Computed values

rev-vdW-DF2//r2SCAN+rVV10 gives C$_{2}$H$_{2}$ adsorbed on hydroxylated α-cristobalite SiO$_{2}$(101) with 4.9 single Si–OH groups per nm² (coverage 0.61 per nm², reacted: C2H3O (with OH from the surface, on Si)) (remark: the same calculation in r2SCAN+rVV10 missed its lab check; other products may be lower) an energy change on reactive adsorption of the gas-phase molecule (negative if exothermic) of -0.77 eV.

HSE06-D3//r2SCAN+rVV10 gives clean p(2×2) Si(100) with tilted (buckled) surface dimers and adsorbed N$_{2}$O (coverage 0.85 per nm², reacted: split into N2 (unbound) and O (on Si), 1 N-O bond opened) (remark: the same calculation in r2SCAN+rVV10 missed its lab check; other products may be lower) an energy change on reactive adsorption of the gas-phase molecule (negative if exothermic) of -4.30 eV.